r²SCAN molecular dynamics run on Si0.5Ge0.5(100)-(2×1), with one H on each dimer atom, then modified (H replaced by Cl: 6.5 per nm²), recoil ejection of GeCl from the surface, kick along the outward normal to the group GeCl as a whole, which has 2 Ge-Ge and 1 Ge-Si bonds to the surface and whose Ge lies 2.05 Å below the highest atom, 1.22 nm² cell at 0 K, one trajectory after a recoil of 7.012 eV finished: maximum restoring force on GeCl = 3.82 eV/Å, vertical displacement of GeCl at maximum force = 1.12 Å, outgoing polar angle θ_out of GeCl at the point of escape = 28 deg, in-plane translational energy of GeCl on leaving the surface = 0.14 eV, KE_rot + KE_vib of GeCl as it clears the surface = 0.14 eV, slab KE as the GeCl fragment clears the surface = 0.83 eV